DFT results

compound	system	method	remark	result
CHCCH on Ru(10$\bar{1}$1)	-	rev-vdW-DF2	this method missed its lab check	energy of formation from CH$_4$(g) and H$_2$(g) 2.20 eV
atomic H on Cl-precovered Mo(110) (8.0 Cl/nm²)	in-plane cell area 1.12 nm²	RPBE//rev-vdW-DF2	the same calculation in rev-vdW-DF2 missed its lab check on clean surfaces	ΔE$_{form}$, H$_2$(g) reference -0.30 eV; change in adsorbate binding energy from the clean surface (positive = weakened, negative = strengthened) 0.28 eV